DFT results

crystal & symmetry & system & method & conduction band minimum below the vacuum level [eV] \\
\hline
CuPt-ordered GaAlAs2 & R3m & (11-20) surface, 6.1 Å film & DFT-PBE & 4.84 \\